We ran BEEF-vdW on rev-vdW-DF2 geometries on an ordered monolayer of the carboxylic acid C11H5F17O2 (R-COOH → RCOO* + ½ H2, R = 1H,1H,2H,2H-perfluorodecyl) on clean Rh(111) (remark: this kind of calculation missed its lab check) and found that its energetically most favorable coverage on a per-molecule basis (out of 2.3, 2.68 and 3.22) is 2.68 molecules/nm².
When the reaction N2H4* → NH2NH* + H* on Ru(10-15) precovered with 1.8 PhEt per nm² (1.69 nm² cell, PhEt: ethylbenzene) is calculated with RPBE//rev-vdW-DF2, the barrier height from the adsorbed reactant to the transition state is 0.73 eV and the transition-state energy relative to the separately adsorbed products is 1.11 eV.